DFT results

Au/Pd(100) system at a growth temperature of 390 K and a deposition flux of 0.1 monolayers/s by VASP (PBE) -> step-descent barrier 0.497 eV, log₁₀ of the island number density in cm⁻² 12.22, fraction of the seed layer still exposed at 1 ML 1.23 %, proportion of atoms substituted into the seed layer by exchange 0.2 %